Computed values

a-SiO2 (4.1 OH/nm²), reaction O-H* + Ru(dmbd)(CO)3 → O-Ru(CO)3(dmbd·H)* (Ru(dmbd)(CO)3 = tricarbonyl(2,3-dimethylbutadiene)ruthenium) at a full inhibitor layer of acetic acid (bound by AcOH + OH* → C2H3O2* + H2O; 3.4 per nm²), cell footprint 1.45 nm² by r2SCAN+rVV10 (remark: one patch of a glass that a learned potential made; the slab has a lower form) → d(H–C) of the reacting pair at the TS 1.45 angstrom, d(Ru–O) of the reacting pair at the TS 2.28 angstrom, d(O–H) of the reacting pair at the TS 1.24 angstrom, d(Ru–C) of the reacting pair at the TS 2.27 angstrom